Calculated properties

LAK on r2SCAN geometries run on P-4m2 phase of Si3Ge with arsenic substituted for 0.521% of its silicon atoms (1.9×10²⁰ dopants per cm³), chemically ordered alloy, supercell of neutral dopants, mm2 dopant site with 2 Si and 2 Ge nearest neighbors, lattice constants from undoped r2SCAN, SOC not included (remark: the same calculation in HSE06 missed its lab check; another form is close in energy, and other methods may prefer it) finished: optical effective mass along c (undoped host with as many electrons in rigid bands) = 0.315 m_e, optical effective mass perpendicular to c (undoped host with as many electrons in rigid bands) = 0.557 m_e
LAK on r2SCAN geometries run on wurtzite CdS (P63mc) with Cl on 1.39% of the S sites (2.8×10²⁰ cm⁻³), periodic array of neutral dopants, at the undoped r2SCAN+rVV10 lattice, no spin-orbit coupling (remark: the same calculation in HSE06 missed its lab check) finished: optical effective mass along c (undoped host with as many electrons in rigid bands) = 0.300 m_e, optical effective mass perpendicular to c (undoped host with as many electrons in rigid bands) = 0.325 m_e
r2SCAN on r2SCAN+rVV10 geometries run on 2H-WSe2 (P63/mmc) substitutionally doped with hafnium to 6.7×10²⁰ cm⁻³ (4.17% of the tungsten sites), bulk layered material, ordered neutral dopants, lattice constants fixed at pristine r2SCAN+rVV10 values, SOC neglected (remark: the same calculation in HSE06 missed its lab check) finished: optical effective mass along c (undoped host with as many holes in rigid bands) = 1.29 m_e, optical effective mass perpendicular to c (undoped host with as many holes in rigid bands) = 0.747 m_e
r2SCAN run on InAlP2 (P-4m2) with Te on 3.12% of the P sites (6.8×10²⁰ cm⁻³), ordered alloy, periodic array of neutral dopants, at the undoped r2SCAN lattice, no spin-orbit coupling (remark: the same calculation in HSE06 missed its lab check) finished: optical effective mass along c (undoped host with as many electrons in rigid bands) = 0.335 m_e, optical effective mass perpendicular to c (undoped host with as many electrons in rigid bands) = 0.499 m_e
LAK on r2SCAN+rVV10 geometries run on 2H-MoTe2 (P63/mmc) substitutionally doped with niobium to 2.6×10²⁰ cm⁻³ (2% of the molybdenum sites), bulk layered material, ordered neutral dopants, lattice constants fixed at pristine r2SCAN+rVV10 values, SOC neglected (remark: the same calculation in HSE06 missed its lab check) finished: optical effective mass along c (undoped host with as many holes in rigid bands) = 1.71 m_e, optical effective mass perpendicular to c (undoped host with as many holes in rigid bands) = 0.971 m_e
r2SCAN run on anatase TiO2 (I41/amd) with Ta/(Ta+Ti) = 3.12% (9.1×10²⁰ cm⁻³), periodic charge-neutral doping, pristine r2SCAN lattice constants, SOC not included (remark: the same calculation in HSE06 missed its lab check) finished: optical effective mass along c (undoped host with as many electrons in rigid bands) = 6.14 m_e, optical effective mass perpendicular to c (undoped host with as many electrons in rigid bands) = 0.615 m_e
r2SCAN run on InGaZnO4 (R3m) with B on 25% of the Zn sites (3.1×10²¹ cm⁻³), crystal with Ga and Zn in separate layers, periodic array of neutral dopants, at the undoped r2SCAN lattice, site symmetry m, no spin-orbit coupling (remark: the same calculation in HSE06 missed its lab check; the host is distorted throughout the cell; another form is close in energy, and other methods may prefer it) finished: optical effective mass along c (undoped host with as many electrons in rigid bands) = 1.01 m_e, optical effective mass perpendicular to c (undoped host with as many electrons in rigid bands) = 0.561 m_e
LAK on r2SCAN+rVV10 geometries run on Cd-substituted γ-InSe (R3m, 3.12% Cd on the In site, 5.3×10²⁰ cm⁻³), bulk layered, fixed cell of the undoped crystal (r2SCAN+rVV10), periodic neutral dopants, lower-half site (along z) with 3 Se and 1 In nearest neighbors, 3m site, SOC excluded (remark: the same calculation in HSE06 missed its lab check; another form is close in energy, and other methods may prefer it) finished: optical effective mass along c (undoped host with as many holes in rigid bands) = 0.254 m_e, optical effective mass perpendicular to c (undoped host with as many holes in rigid bands) = 1.41 m_e